With PET-OMat-S (machine-learned potential), we obtain for PdPtGeSi in Pmn2$_{1}$ a shear modulus (VRH average) of 53.03 GPa, an isotropic Young's modulus in the Voigt–Reuss–Hill (VRH) scheme of 141.7 GPa, a Γ-point frequency of the computational cell's topmost phonon branch of 354.5 cm^-1 and an energy relative to the composition-weighted average of Pt$_{2}$GeSi and Pd$_{2}$GeSi in their Pmn21 forms of -2.306 meV per atom.

With DFT-PBEsol, we obtain for MgCd$_{2}$PAs in P3m1 a shear modulus (VRH average) of 23.35 GPa, an isotropic Young's modulus in the Voigt–Reuss–Hill (VRH) scheme of 62.36 GPa, a C11 of 104.6 GPa, a C12 of 55.63 GPa, a C13 of 36.14 GPa and a C33 of 104.8 GPa.

Calculations on Cd$_{2}$TiSnO$_{6}$ in R3 with SevenNet-l3i5 (machine-learned potential) yield a shear modulus (VRH average) of 38.99 GPa, an isotropic Young's modulus in the Voigt–Reuss–Hill (VRH) scheme of 106.7 GPa, a Γ-point frequency of the computational cell's topmost phonon branch of 617.6 cm^-1, a ν (Hill average) of 0.368, a speed of sound (longitudinal, polycrystalline) of 5.473 km/s and a speed of sound (shear waves, polycrystal) of 2.500 km/s.

With PET-MAD-S 1.6 (machine-learned potential), we obtain for Ta$_{2}$NbV$_{3}$N$_{6}$ in P-6 a shear modulus (VRH average) of 192.2 GPa, an isotropic Young's modulus in the Voigt–Reuss–Hill (VRH) scheme of 477.6 GPa, a C11 of 551.3 GPa, a C12 of 222.7 GPa, a C13 of 136.8 GPa and a C33 of 684.4 GPa.

Calculations on Hg$_{4}$ZnTe$_{5}$ in Imm2 with Stillinger-Weber (force field) yield a shear modulus (VRH average) of 15.36 GPa, an isotropic Young's modulus in the Voigt–Reuss–Hill (VRH) scheme of 41.29 GPa, a ν (Hill average) of 0.344, a speed of sound (longitudinal, polycrystalline) of 2.902 km/s, a speed of sound (shear waves, polycrystal) of 1.414 km/s and a Debye temperature derived from elastic moduli of 148.1 K.

With PET-OMat-S (machine-learned potential), we obtain for Ag$_{2}$P$_{2}$TeS$_{5}$ in Cm a shear modulus (VRH average) of 7.78 GPa, an isotropic Young's modulus in the Voigt–Reuss–Hill (VRH) scheme of 18.81 GPa, a Γ-point frequency of the computational cell's topmost phonon branch of 573.3 cm^-1, a ν (Hill average) of 0.209, a speed of sound (longitudinal, polycrystalline) of 2.354 km/s and a speed of sound (shear waves, polycrystal) of 1.427 km/s.

Calculations on BaSrH$_{3}$NO$_{6}$ in P-6 with MACE-MPA-0 (machine-learned potential) (remark: doubtful: the cell is unstable against strain in DFT) yield a shear modulus (VRH average) of 20.47 GPa and an isotropic Young's modulus in the Voigt–Reuss–Hill (VRH) scheme of 53.81 GPa.

With SevenNet-0 (machine-learned potential), we obtain for ordered Cs₀.₅Rb₀.₅SbO₃ in Fm-3m, cubic a shear modulus (VRH average) of 86.94 GPa, an isotropic Young's modulus in the Voigt–Reuss–Hill (VRH) scheme of 208.7 GPa, a Γ-point frequency of the computational cell's topmost phonon branch of 660.2 cm^-1, an energy relative to the composition-weighted average of CsSbO$_{3}$ and RbSbO$_{3}$ in their Pm-3m forms of 6.726 meV per atom, a ν (Hill average) of 0.200 and a speed of sound (longitudinal, polycrystalline) of 5.962 km/s.

With PET-OMat-S (machine-learned potential), we obtain for CrFeTe2 in P3m1 a shear modulus (VRH average) of 30.91 GPa, an isotropic Young's modulus in the Voigt–Reuss–Hill (VRH) scheme of 76.99 GPa, a C11 of 105.8 GPa, a C12 of 41.59 GPa, a C13 of 26.15 GPa and a C33 of 69.29 GPa.

Calculations on Ti$_{2}$CuAl in Cmmm with EAM (force field) yield a shear modulus (VRH average) of 34.83 GPa, an isotropic Young's modulus in the Voigt–Reuss–Hill (VRH) scheme of 93.77 GPa and a ν (Hill average) of 0.346.

Calculations on BeFeNi$_{2}$ in P4/mmm with SevenNet-0 (machine-learned potential) yield a shear modulus (VRH average) of 28.71 GPa, an isotropic Young's modulus in the Voigt–Reuss–Hill (VRH) scheme of 80.99 GPa, a C11 of 203.7 GPa, a C12 of 102.2 GPa, a C13 of 136.5 GPa and a C33 of 208.4 GPa.

Calculations on YInScAlN4 in P2/m with PET-OMat-S+D3(BJ) (machine-learned potential) yield a shear modulus (VRH average) of 109.0 GPa, an isotropic Young's modulus in the Voigt–Reuss–Hill (VRH) scheme of 273.8 GPa, a Γ-point frequency of the computational cell's topmost phonon branch of 618.6 cm^-1, a ν (Hill average) of 0.256, a speed of sound (longitudinal, polycrystalline) of 7.477 km/s and a speed of sound (shear waves, polycrystal) of 4.281 km/s.

With PET-MAD-S 1.6 (machine-learned potential), we obtain for NaBiSSe in R3m a shear modulus (VRH average) of 24.45 GPa, an isotropic Young's modulus in the Voigt–Reuss–Hill (VRH) scheme of 60.72 GPa, a C11 of 79.81 GPa, a C12 of 23.87 GPa, a C13 of 23.25 GPa and a C33 of 56.59 GPa.

Calculations on zincblende aluminum phosphide with PET-MAD-S 1.6 (machine-learned potential) yield a shear modulus (VRH average) of 47.60 GPa, an isotropic Young's modulus in the Voigt–Reuss–Hill (VRH) scheme of 119.1 GPa, a C11 of 122.1 GPa, a C12 of 58.57 GPa, a C44 of 62.42 GPa and a Γ-point frequency of the computational cell's topmost phonon branch of 433.8 cm^-1.

With SevenNet-l3i5 (machine-learned potential), we obtain for In4AlSb5 in Cm a shear modulus (VRH average) of 13.11 GPa, an isotropic Young's modulus in the Voigt–Reuss–Hill (VRH) scheme of 35.31 GPa, a ν (Hill average) of 0.347, a Vickers hardness H$_{V}$ from an empirical formula of 1.979 GPa, a speed of sound (longitudinal, polycrystalline) of 3.289 km/s and a speed of sound (shear waves, polycrystal) of 1.593 km/s.

Calculations on LaLuZr$_{2}$O$_{7}$ in Imma with SevenNet-l3i5 (machine-learned potential) yield a shear modulus (VRH average) of 80.56 GPa, an isotropic Young's modulus in the Voigt–Reuss–Hill (VRH) scheme of 207.0 GPa and a Γ-point frequency of the computational cell's topmost phonon branch of 747.2 cm^-1.